## organosilicate glass (SiCOH) with two methyl groups to three Si (modelled as Si27C18O45H54), reaction Si-O + HBr → Si-Br + H-O of one molecule with one Si-O bond, at one 1.63 Å bond picked for a low transition state, with the attacked Si bonded to 3 O and 1 C, and the leaving O to 2 Si at an angle of 140° to the bond
r2SCAN+rVV10 results
remark: not checked against measurements; the glass is a bond-switching model
energy of the pre-reaction complex relative to the gas-phase molecule and the bare glass: -0.40 eV

## hydrogenated amorphous SiCN with 39 atomic percent hydrogen (simulated as Si36N22C28H54), reaction Si-C + H2S → Si-SH + H-C of one molecule with one Si-C bond, one representative 1.85 Å bond forming angles of 106°, 110° and 116° at C, with 1 H, 1 N and 2 C substituents on the attacked Si and 1 H and 3 Si on the leaving C
PBE0-D3(BJ) on r2SCAN+rVV10 geometries results
remark: not checked against measurements; the glass is a bond-switching model
energy of the pre-reaction complex relative to the gas-phase molecule and the bare glass: -0.31 eV